{"compound": "tetragonal Zr2Pt2GaBi", "space_group": "I-42d", "method": "DFT (PBEsol)", "single-crystal elastic constant C13 [GPa]": 105.9, "single-crystal elastic constant C33 [GPa]": 201.6, "single-crystal elastic constant C44 [GPa]": 65.49, "isotropic Poisson ratio (VRH)": 0.317, "isotropic aggregate VP [km/s]": 4.372, "transverse elastic wave velocity in the polycrystal [km/s]": 2.264}
{"compound": "trigonal Na6OPo2", "space_group": "P-3m1", "method": "DFT (PBEsol)", "single-crystal elastic constant C13 [GPa]": 14.59, "single-crystal elastic constant C33 [GPa]": 36.73, "single-crystal elastic constant C44 [GPa]": 15.27, "isotropic Poisson ratio (VRH)": 0.250, "isotropic aggregate VP [km/s]": 3.148, "transverse elastic wave velocity in the polycrystal [km/s]": 1.818}
{"compound": "tetragonal ZrRh2Au", "space_group": "P4/mmm", "method": "DFT (PBEsol)", "single-crystal elastic constant C13 [GPa]": 173.8, "single-crystal elastic constant C33 [GPa]": 322.4, "single-crystal elastic constant C44 [GPa]": 131.4, "isotropic Poisson ratio (VRH)": 0.295, "isotropic aggregate VP [km/s]": 5.237, "transverse elastic wave velocity in the polycrystal [km/s]": 2.821}
{"compound": "tetragonal CdGa2SiAs4", "space_group": "I-42m", "method": "DFT-LDA", "single-crystal elastic constant C13 [GPa]": 53.98, "single-crystal elastic constant C33 [GPa]": 104.7, "single-crystal elastic constant C44 [GPa]": 52.68, "isotropic Poisson ratio (VRH)": 0.263, "isotropic aggregate VP [km/s]": 4.874, "transverse elastic wave velocity in the polycrystal [km/s]": 2.763}
{"compound": "PtPd2", "space_group": "I4/mmm", "method": "DFT (PBEsol)", "single-crystal elastic constant C13 [GPa]": 205.8, "single-crystal elastic constant C33 [GPa]": 277.6, "single-crystal elastic constant C44 [GPa]": 80.26, "isotropic Poisson ratio (VRH)": 0.378, "isotropic aggregate VP [km/s]": 4.521, "transverse elastic wave velocity in the polycrystal [km/s]": 2.001}
{"compound": "rhombohedral CoCrF6", "space_group": "R-3", "method": "DFT (PBEsol)", "remark": "not the ground state", "single-crystal elastic constant C13 [GPa]": 26.31, "single-crystal elastic constant C33 [GPa]": 102.6, "single-crystal elastic constant C44 [GPa]": 53.59, "highest spin moment of any atom [μB]": 2.768, "isotropic Poisson ratio (VRH)": 0.071, "isotropic aggregate VP [km/s]": 4.448}
{"compound": "trigonal Sr3Ag2Cd2P4", "space_group": "P-3m1", "method": "r2SCAN meta-GGA", "single-crystal elastic constant C13 [GPa]": 30.14, "single-crystal elastic constant C33 [GPa]": 89.74, "single-crystal elastic constant C44 [GPa]": 33.48, "isotropic Poisson ratio (VRH)": 0.239, "isotropic aggregate VP [km/s]": 4.601, "transverse elastic wave velocity in the polycrystal [km/s]": 2.694}
{"compound": "tetragonal MgAg2SiTe4", "space_group": "I-4", "method": "DFT (PBEsol)", "single-crystal elastic constant C13 [GPa]": 40.37, "single-crystal elastic constant C33 [GPa]": 57.56, "single-crystal elastic constant C44 [GPa]": 18.74, "isotropic Poisson ratio (VRH)": 0.361, "isotropic aggregate VP [km/s]": 3.488, "transverse elastic wave velocity in the polycrystal [km/s]": 1.629}
{"compound": "Fe2Co3Pt", "space_group": "P4mm", "method": "DFT (PBEsol)", "remark": "doubtful: it relaxed to a cell whose proportions differ from the given one's by over 8%", "single-crystal elastic constant C13 [GPa]": 204.5, "single-crystal elastic constant C33 [GPa]": 266.4, "single-crystal elastic constant C44 [GPa]": 143.8, "highest spin moment of any atom [μB]": 2.738, "isotropic Poisson ratio (VRH)": 0.323, "isotropic aggregate VP [km/s]": 5.509}
{"compound": "hexagonal TiCu2", "space_group": "P6/mmm", "method": "DFT (PBEsol)", "single-crystal elastic constant C13 [GPa]": 81.88, "single-crystal elastic constant C33 [GPa]": 258.7, "single-crystal elastic constant C44 [GPa]": 43.11, "isotropic Poisson ratio (VRH)": 0.315, "isotropic aggregate VP [km/s]": 5.611, "transverse elastic wave velocity in the polycrystal [km/s]": 2.918}
{"compound": "Mg2PbSiAs4", "space_group": "I-4", "method": "DFT (PBEsol)", "single-crystal elastic constant C13 [GPa]": 44.20, "single-crystal elastic constant C33 [GPa]": 65.60, "single-crystal elastic constant C44 [GPa]": 31.22, "isotropic Poisson ratio (VRH)": 0.318, "isotropic aggregate VP [km/s]": 4.198, "transverse elastic wave velocity in the polycrystal [km/s]": 2.167}
{"compound": "Mg2AuAlTe4", "space_group": "I-42m", "method": "DFT (PBEsol)", "single-crystal elastic constant C13 [GPa]": 38.21, "single-crystal elastic constant C33 [GPa]": 57.50, "single-crystal elastic constant C44 [GPa]": 17.84, "isotropic Poisson ratio (VRH)": 0.355, "isotropic aggregate VP [km/s]": 3.511, "transverse elastic wave velocity in the polycrystal [km/s]": 1.664}